Computed values

RhCuH2 [R-3m] / PBEsol / electron-phonon resistivity at 300 K: 12.8 uOhm cm
MgLaNSe [P3m1, trigonal] / r2SCAN / volume per atom: 21.8 Å^3/atom